First-principles data

With r²SCAN, we obtain for LuWO4 (P2/c) a lattice constant a of 5.049 angstrom, a length of lattice vector b of 5.501 angstrom and a c lattice constant of 5.142 angstrom.

With HSE06+D3(BJ), we obtain for a 2D form of HfSeTe (C2/m, no. 12) (number of layers: 1) (remark: doubtful: this k-mesh is coarse for a metal) an ionization potential of 5.24 eV.

Calculations on a (10-10)-oriented surface of In5Bi (R32, no. 155) (9.9 Å thick layer) with HSE06 (remark: doubtful: the cells may differ in a second way, such as a distortion that only some of them made, so their differences needn't come from the stated change) yield a workfunction of 3.87 eV.

With GGA-PBEsol, we obtain for a (0 1 0)-oriented surface of WRu6Al5 (Cmmm, no. 65) (12.7 Å thick layer) a DOS within ~0.2 eV of E_F of 0.666 states/eV per atom.

Calculations on a neutral Co vacancy (V_Co) (next to 10 Co and 2 Pt) in Co8Pt (I4/mmm, no. 139) (supercell size: 27 atoms) with GGA-PBEsol yield a DOS within ~0.4 eV of E_F of 1.108 states/eV per atom, a spin polarization near the Fermi level of -59.50 %, a total magnetization of the cell of 39.93 μ_B and a highest spin moment of any atom of 1.834 μ_B.

Calculations on NaTaBr6 (C2/m, no. 12) with HSE06+D3 yield an atomic volume of 32.7 Å³ per atom.

Calculations on Zn substituting for Nb in A15 Nb3Ge (Pm-3n) (1 in 24) with r²SCAN yield a substitutional energy of 0.38 eV.

With HISS, we obtain for Y replacing Ta (Y_Ta) in L12 TaRh3 (Pm-3m, no. 221) (sublattice concentration 1/8) a DOS within ~0.4 eV of E_F of 0.347 states/eV per atom.

With vdW-DF2, we obtain for a neutral N vacancy (V_N) (site 3 of 4) in KCN4HO5 (Cc, no. 9) (supercell size: 24 atoms) a total magnetization of the cell of 1 μ_B and a highest spin moment of any atom of 0.413 μ_B.

With HSE06, we obtain for a (1 0 0)-oriented surface of LaScP (I4/mmm, no. 139) (4.2 Å thick layer) a workfunction of 2.84 eV.

With r²SCAN, we obtain for Sc substituting for Y in Ba2YPdO6 (Fm-3m) (1 in 4) a substitutional energy of 0.06 eV.

Calculations on NaLiInGaS4 (I-4) with r²SCAN yield a ΔH_f of -1.12 eV/atom.

With mBEEF, we obtain for SrRuOsO6 (P312, no. 149) a magnetic moment of 0.00 Bohr magnetons per atom.

With r2SCAN+rVV10, we obtain for Y2CoAl4Ge2 (I4/mmm) (remark: doubtful: it includes the strain energy of another functional's geometry) a ΔH_f of -0.70 eV/atom.

Calculations on Ba replacing Sr (Ba_Sr) in SrZn4Si3 (P4/mmm, no. 123) (sublattice concentration 1/4) with r²SCAN yield a lattice constant a of 4.361 angstrom, a c lattice constant of 7.693 angstrom, a mean dopant–neighbour distance over the 16 closest atoms of 3.330 angstrom and an atomic volume change ΔΩ/Ω_0 of 1.167 %.

Calculations on a neutral Ge vacancy (V_Ge) (site 7 of 11) in ordered Sn0.0625Ge0.6875Si0.25 (P1, no. 1) (supercell size: 32 atoms) with vdW-DF-cx yield a calculated E_LUMO − E_HOMO of 0.000 eV.

With r2SCAN+rVV10, we obtain for a (11-20)-oriented surface of TiCuAl (P-6m2, no. 187) (4.2 Å thick layer) a surface energy per unit area of 2.08 J/m^2.

With r2SCAN+SOC, we obtain for Sc replacing Y (Sc_Y) in YAu4Zn3 (R-3m, no. 166) (sublattice concentration 1/4) a DOS within ~0.4 eV of E_F of 0.358 states/eV per atom.

Calculations on a (100)-oriented slab of CaCo4As2 (film thickness ~14 Å, plane indexed on the ordered lattice, Bi replacing the outermost As atoms) with r²SCAN yield a DOS within ~0.2 eV of E_F of 0.737 states/eV per atom, a spin polarization near the Fermi level of -25.94 % and a highest spin moment of any atom of 1.760 μ_B.

Calculations on ZB indium(III) phosphide with HSE06 yield a calculated band-gap energy of 1.41 eV. Experiment gives it a band gap of 1.34 eV (zinc blende, 300 K).

Calculations on a neutral Cu antisite on the Ag site (Cu_Ag) in Sc4Pt2AgCu (R-3m, no. 166) (supercell size: 32 atoms) with HISS yield a DOS within ~0.4 eV of E_F of 0.469 states/eV per atom.

Calculations on Cs replacing K (Cs_K) (10-fold site) in K5PdO2Br (P4/mmm, no. 123) (sublattice concentration 1/20) with HSE06 yield a calculated largest E_g near the Fermi energy of 1.617 eV and a calculated E_LUMO − E_HOMO of 1.617 eV.

With GGA-PBEsol, we obtain for YNbN2 (P63/mmc) an atomic volume of 11.9 Å³ per atom.

With PET-OMAD-S (machine-learned potential), we obtain for Cd substituting for Hf (14-fold site) in Hf3AlN (Cmcm) (1 in 18) a substitutional energy of 2.26 eV.